According to LAK, rock-salt mercuric sulfide (remark: doubtful: it includes the strain energy of another functional's geometry) has an energy relative to zinc blende of 235.9 meV per atom.
At the Stillinger-Weber (force field) level, wurtzite ZnS (P63mc) (started as wurtzite) shows an energy relative to zinc blende of 0.00 meV per atom.